DFT results

An In atom (bonded to 4 O; 3.86 Å from the defect) at an O vacancy holding one H (charge +1; as H on metal; the missing O was bonded to 1 Ga and 3 Zn; nearest metals Ga at 1.7 Å, Zn at 2.0 Å, Zn at 2.3 Å, Zn at 2.6 Å and Ga at 3.8 Å) in amorphous InGaZnO4 of low density (4.75 g/cm³) was studied in DFT-r2SCAN (remark: not checked against measurements; a learned potential made the glass; without the cell's charged background, about 0.2 eV higher per unit of positive charge; with the core hole its sign may differ), where its initial-state In 1s core-level shift (CLS) from the mean In binding energy in the defect-free film equals 0.41 eV and its initial-state In 1s core-level binding energy shift relative to the same atom in the defect-free structure equals 0.20 eV. The initial uptake of tetrakis(dimethylamido)hafnium after the inhibitor pyridine (100 Pa; a layer with a one-molecule gap in each cell wherever it stays) on bare TiN(100) versus amorphous HfO2 with 6.7 OH per nm² (precursor at 10 Pa) was studied in transition-state theory on optB88-vdW//r²SCAN+rVV10 (no better than guessing on published processes) (remark: r2SCAN+rVV10 missed its lab check on sticking probabilities; first steps on ideal surfaces, not a film's selectivity; one patch of a glass that a learned potential made; this approach missed its lab check on selectivity; uptake on TiN(100) is rough), where its orders of magnitude in uptake-rate ratio, TiN(100) over HfO2, at 150 °C equals -28.8, its orders of magnitude in uptake-rate ratio, TiN(100) over HfO2, at 250 °C equals -25.5 and its orders of magnitude in uptake-rate ratio, TiN(100) over HfO2, at 350 °C equals -23.2. Within r²SCAN on r²SCAN+rVV10 geometries, a surface Si atom (bonded to F and 3 O, and to N of the adsorbate; 1.2 Å below the adsorbate-free surface's top heavy atom) beside intact adsorbed pyridine on α-cristobalite SiO2(101) with 4.9 F per nm² (coverage 0.61 per nm²) is found to have an atoms-in-molecules (AIM) charge on Si in the ground state of 3.24 e and a Bader charge of Si with the core hole (hole charge included) of 3.43 e. An O atom (bonded to 1 In, 1 Ga and 1 Zn; 3.31 Å from the defect) at an O vacancy holding one H (charge +1; as H on metal; the missing O was bonded to 1 Ga and 2 Zn; nearest metals Zn at 1.7 Å, Zn at 1.8 Å, Ga at 2.6 Å, Zn at 3.1 Å and Ga at 3.2 Å) in amorphous phase of In-Ga-Zn-O with 1:1:2 cation stoichiometry was studied in DFT-r2SCAN (remark: not checked against measurements; a learned potential made the glass; without the cell's charged background, about 0.2 eV higher per unit of positive charge; with the core hole its sign may differ), where its initial-state O 1s core-level shift (CLS) from the mean O binding energy in the defect-free film equals 0.12 eV and its initial-state O 1s core-level binding energy shift relative to the same atom in the defect-free structure equals 0.17 eV.